Computed values

* TiO2 (Pmmn): RPA@r²SCAN (remark: doubtful: it includes the strain energy of another functional's geometry) enthalpy of formation -3.12 eV/atom [experiment: TiO2 (phase not stated): formation enthalpy -944.7 kJ/mol (298 K)]
* NiRh3Al6 (Amm2): PBEsol enthalpy of formation -0.78 eV/atom
* monoclinic Ag2AlBTe2Se2 (C2): PBEsol enthalpy of formation -0.16 eV/atom
* orthorhombic Ni3S (Cmcm): MACE-MPA-0 (machine-learned potential) (remark: doubtful: it relaxed to a cell whose proportions differ from the given one's by over 8%) enthalpy of formation -0.12 eV/atom
* tetragonal Ti4ZrCu (P4/mmm): rev-vdW-DF2 (remark: doubtful: it includes the strain energy of another functional's geometry) enthalpy of formation -0.03 eV/atom
* orthorhombic Sn3S2Se (Immm): PET-MAD-S 1.6 (machine-learned potential) enthalpy of formation -0.42 eV/atom
* tetragonal Ta2Hf5 (I4/mmm): rev-vdW-DF2 (remark: doubtful: it includes the strain energy of another functional's geometry) enthalpy of formation 0.10 eV/atom
* monoclinic Cu10AgAu (C2/m): optB86b-vdW (remark: doubtful: it includes the strain energy of another functional's geometry) enthalpy of formation 0.02 eV/atom
* tetragonal PtAu (P4/nmm): PET-MAD-S 1.6 (machine-learned potential) enthalpy of formation 0.02 eV/atom
* orthorhombic ZrTi2Si6 (C222): WC enthalpy of formation -0.59 eV/atom
* monoclinic Mg5CdTe6 (Pm): PBEsol enthalpy of formation -0.75 eV/atom
* hexagonal ordered In0.25Al0.75S (P6_3mc): rVV10 enthalpy of formation -0.90 eV/atom
* monoclinic TaNb2S6H3 (Cm): HSE06+D3(BJ) enthalpy of formation -1.08 eV/atom
* orthorhombic Mn5Hg2S6Se (Imm2): PBEsol (remark: not the ground state) enthalpy of formation -0.30 eV/atom
* monoclinic Y2TaNbO8 (P2): HSE06 enthalpy of formation -3.36 eV/atom
* CdHg3H4Br4 (P1): PET-OMat-S (machine-learned potential) enthalpy of formation -0.40 eV/atom